DFT results

Formula & Symmetry & System & Method & Heat of solution of palladium on the hafnium sublattice [eV] & Solution energy of Pd on the Hf site at saturation [eV] & Volume change per Pd atom substituting for Hf [Å3] \\
\hline
rock-salt HfN & Fm$\bar{3}$m, no. 225 & isolated Pd impurity & DFT-r2SCAN & 2.33 & 3.12 & 3.8 \\